[r²SCAN+rVV10] ZrTe in P4/nmm, no. 129: Vzz at the Zr nucleus = 3.22 ×10²¹ V/m², EFG asymmetry parameter η at the Zr site = 0.00, magnitude of e²qQ/h at the Zr site = 13.7 MHz, highest nuclear quadrupole resonance frequency of zirconium = 4.11 MHz, Vzz at the Te nucleus = 9.79 ×10²¹ V/m², EFG asymmetry parameter η at the Te site = 0.00
[r2SCAN meta-GGA] ScNiBC in P4/nmm, no. 129: Vzz at the Sc nucleus = 1.18 ×10²¹ V/m², EFG asymmetry parameter η at the Sc site = 0.00, magnitude of e²qQ/h at the Sc site = 6.28 MHz, highest nuclear quadrupole resonance frequency of scandium = 1.35 MHz, Vzz at the Ni nucleus = 4.96 ×10²¹ V/m², EFG asymmetry parameter η at the Ni site = 0.00
[r2SCAN meta-GGA] LaRh₂Zn₂ in I4/mmm, no. 139: Vzz at the Zn nucleus = 2.64 ×10²¹ V/m², EFG asymmetry parameter η at the Zn site = 0.00, magnitude of e²qQ/h at the Zn site = 7.80 MHz, highest nuclear quadrupole resonance frequency of zinc = 2.34 MHz
[r2SCAN meta-GGA] Sm₃Ga in Pm3̄m, no. 221: Vzz at the Ga nucleus = 0.00 ×10²¹ V/m²
[r²SCAN+U] Mg₂FeTeO₆ in P1, no. 1: Vzz at the Fe nucleus = 17.7 ×10²¹ V/m², EFG asymmetry parameter η at the Fe site = 0.05, Vzz at the Te nucleus = 3.50 ×10²¹ V/m², EFG asymmetry parameter η at the Te site = 0.13
[r²SCAN+U] Sr₆InCr(BO₃)₆ in R3̄, no. 148: Vzz at the Sr nucleus = -5.36 ×10²¹ V/m², EFG asymmetry parameter η at the Sr site = 0.58, magnitude of e²qQ/h at the Sr site = 39.5 MHz, highest nuclear quadrupole resonance frequency of strontium = 6.41 MHz, Vzz at the In nucleus = -3.59 ×10²¹ V/m², EFG asymmetry parameter η at the In site = 0.00
[r²SCAN+rVV10] V3O2Te4 in C2/m: Vzz at the O nucleus = -0.85 ×10²¹ V/m², EFG asymmetry parameter η at the O site = 0.19, magnitude of e²qQ/h at the O site = 0.528 MHz, highest nuclear quadrupole resonance frequency of oxygen = 0.157 MHz
[r2SCAN meta-GGA] Lu₃RuO₇ in Amm2, no. 38: Vzz at the Ru nucleus = 6.00 ×10²¹ V/m², EFG asymmetry parameter η at the Ru site = 0.27, magnitude of e²qQ/h at the Ru site = 66.7 MHz, highest nuclear quadrupole resonance frequency of ruthenium = 19.7 MHz
[r²SCAN+rVV10] PbS in P6₃/mmc, no. 194: Vzz at the Pb nucleus = -4.27 ×10²¹ V/m², EFG asymmetry parameter η at the Pb site = 0.00, Vzz at the S nucleus = 2.62 ×10²¹ V/m², EFG asymmetry parameter η at the S site = 0.00, magnitude of e²qQ/h at the S site = 4.39 MHz, highest nuclear quadrupole resonance frequency of sulfur = 2.20 MHz
[r2SCAN meta-GGA] Cu3TiTe2S2 in Cmm2: Vzz at the Ti nucleus = 0.91 ×10²¹ V/m², EFG asymmetry parameter η at the Ti site = 0.00, magnitude of e²qQ/h at the Ti site = 5.46 MHz, highest nuclear quadrupole resonance frequency of titanium = 1.17 MHz, Vzz at the Te nucleus = 26.5 ×10²¹ V/m², EFG asymmetry parameter η at the Te site = 0.82
[r2SCAN meta-GGA] CaIrZn in C2/m, no. 12: Vzz at the Ca nucleus = -2.58 ×10²¹ V/m², EFG asymmetry parameter η at the Ca site = 0.69, magnitude of e²qQ/h at the Ca site = 2.55 MHz, highest nuclear quadrupole resonance frequency of calcium = 0.518 MHz, Vzz at the Zn nucleus = 6.92 ×10²¹ V/m², EFG asymmetry parameter η at the Zn site = 0.33
[r²SCAN+rVV10] Ga2BiAs in R3m: Vzz at the Bi nucleus = 11.1 ×10²¹ V/m², EFG asymmetry parameter η at the Bi site = 0.00, magnitude of e²qQ/h at the Bi site = 113 MHz, highest nuclear quadrupole resonance frequency of bismuth = 18.8 MHz, Vzz at the As nucleus = -4.35 ×10²¹ V/m², EFG asymmetry parameter η at the As site = 0.00
[r2SCAN meta-GGA] Ca₅AuGa₂ in I4/mcm, no. 140: Vzz at the Ga nucleus = -6.54 ×10²¹ V/m², EFG asymmetry parameter η at the Ga site = 0.27, magnitude of e²qQ/h at the Ga site = 27.0 MHz, highest nuclear quadrupole resonance frequency of gallium = 13.7 MHz
[r²SCAN+U+rVV10] Tl₂CaMnBr₆ in R3̄, no. 148: Vzz at the Tl nucleus = 6.85 ×10²¹ V/m², EFG asymmetry parameter η at the Tl site = 0.00, Vzz at the Ca nucleus = 0.77 ×10²¹ V/m², EFG asymmetry parameter η at the Ca site = 0.00, magnitude of e²qQ/h at the Ca site = 0.758 MHz, highest nuclear quadrupole resonance frequency of calcium = 0.162 MHz
[r2SCAN meta-GGA] Hf4CuSnC2 in P-6m2: Vzz at the Cu nucleus = -5.93 ×10²¹ V/m², EFG asymmetry parameter η at the Cu site = 0.00, magnitude of e²qQ/h at the Cu site = 31.5 MHz, highest nuclear quadrupole resonance frequency of copper = 15.8 MHz, Vzz at the Sn nucleus = -28.2 ×10²¹ V/m², EFG asymmetry parameter η at the Sn site = 0.00
[r2SCAN meta-GGA] ScMg₂Co in P4mm, no. 99: Vzz at the Sc nucleus = 1.27 ×10²¹ V/m², EFG asymmetry parameter η at the Sc site = 0.00, magnitude of e²qQ/h at the Sc site = 6.77 MHz, highest nuclear quadrupole resonance frequency of scandium = 1.45 MHz, Vzz at the Co nucleus = 2.74 ×10²¹ V/m², EFG asymmetry parameter η at the Co site = 0.00